[HSE06] F9 Pb3 Rb2 Tl1 (P31m): theoretical least direct gap = 5.47 eV, theoretical band gap with spin-orbit coupling = 4.93 eV
[HSE06] LiI3 (R32): theoretical least direct gap = 1.80 eV
[HSE06] Li2ZnO2 (P42/nmc): theoretical least direct gap = 4.25 eV, density = 3.83 g/cm³, energy above competing phases = 40 meV/atom
[HSE06] Cs1 K1 S6 V2 (P1): theoretical least direct gap = 1.66 eV